We ran DFT-r2SCAN on dimagnesium iron hexahydride (No. 225) and found that its static dielectric constant is 16.2.

When CrSr₂BaF₈ (No. 2) is calculated with r²SCAN+U and HSE06, the static dielectric constant is 7.3.

We ran r²SCAN+U and HSE06 on MnSe₂O₅ (No. 15) and found that its static dielectric constant is 10.0.

When CHF₂KO₄S₂ (No. 14) is calculated with r²SCAN and r²SCAN+rVV10, the static dielectric constant is 4.5.

We ran r²SCAN+U and HSE06 on FeLiSe₄O₁₀ (No. 30) and found that its static dielectric constant is 12.4.

We ran r²SCAN and r²SCAN+rVV10 on dioxomolybdenum(VI) nitrate (No. 14) and found that its static dielectric constant is 4.8.

We ran DFT-r2SCAN on V₃InO₉ (No. 15) and found that its static dielectric constant is 8.4.

We ran DFT-r2SCAN on magnesium orthovanadate (No. 64) and found that its static dielectric constant is 9.0. Measurements on it find a static permittivity of 9.4 (ceramic, microwave frequency).

When Sc₅RbTe₈ (No. 12) is calculated with r²SCAN and r²SCAN+rVV10, the static dielectric constant is 19.2.

We ran PBEsol+U on CaRhF6 (R-3) and found that its static dielectric constant is 5.6.

We ran DFT-r2SCAN on LiCaMgSiN3 (C2/m) and found that its static dielectric constant is 13.5.

When ZnAlF5·2H2O (Imma) is calculated with DFT-r2SCAN, the static dielectric constant is 7.2.

When cotunnite-type barium chlorobromide is calculated with r²SCAN and r²SCAN+rVV10, the static dielectric constant is 10.3.

We ran r²SCAN+U and HSE06 on IrNiSbO₆ (No. 102) and found that its static dielectric constant is 14.9.

We ran r²SCAN and r²SCAN+rVV10 on Hg₃Rb₂Se₄ (No. 72) and found that its static dielectric constant is 25.7.

When ZnCd₂S₃ (No. 44) is calculated with DFT-r2SCAN, the static dielectric constant is 9.1.

We ran r²SCAN+U and HSE06 on NiBiB₃O₇ (No. 39) and found that its static dielectric constant is 12.2.

We ran DFT-r2SCAN on VCu₃Ba₂S₆ (No. 15) and found that its static dielectric constant is 18.3.

We ran r²SCAN and r²SCAN+rVV10 on CsLaZnTe3 (Cmcm) and found that its static dielectric constant is 11.1.

When dicesium selenide (No. 62) is calculated with r²SCAN and r²SCAN+rVV10, the static dielectric constant is 8.7.

When SiP₂Se₆ (No. 146) is calculated with r²SCAN and r²SCAN+rVV10, the static dielectric constant is 11.5.

We ran DFT-r2SCAN on Li3Y(BO3)2 (P21/c) and found that its static dielectric constant is 7.6.

When Ca₄Sb₂Te (No. 122) is calculated with r²SCAN and r²SCAN+rVV10, the static dielectric constant is 17.0.

When lithium metagallate (No. 33) is calculated with DFT-r2SCAN, the static dielectric constant is 6.6. Experiment gives it a static permittivity of 8.5 (for longitudinal-wave transducer element).